{"formula": "HfO₂, o-phase, Pbca, antipolar", "case": "epitaxially strained to the (001) plane of the polar phase at -3% biaxial strain, in its own lowest-energy orientation", "xc": "GGA-PBEsol", "remark": "not checked against measurements", "relative energy with respect to the ferroelectric Pca2_1 film [meV per formula unit]": -92.4}
{"formula": "Pca2₁ Hf₀.₅Zr₀.₅O₂ with 6.25% Y on cation sites, compensated by vacancies on 1.56% of O sites", "case": "polar-phase (111) in-plane lattice, ε_∥ = +1%, this phase in its lowest-energy epitaxial orientation, single quasirandom Hf₁₅Zr₁₅Y₂O₆₃ supercell", "xc": "GGA-PBEsol", "remark": "not checked against measurements", "relative energy with respect to the ferroelectric Pca2_1 film [meV per formula unit]": 0.0}